Computed values

| Formula | Case | Method | N↑ − N↓ summed over all Cd atoms [electrons] | N↑ − N↓ summed over all Ga atoms [electrons] | N↑ − N↓ summed over all N atoms [electrons] | N↑ − N↓ summed over all Sc atoms [electrons] |
|---|---|---|---|---|---|---|
| GaN (gallium nitride) | pair made of a substitutional scandium impurity at the gallium site and a substitutional cadmium impurity at the gallium site (ScGa–CdGa), net charge 0, electron spin 1/2, roughly Cs local symmetry | HSE06 | 0.04 | -0.03 | 0.98 | 0.01 |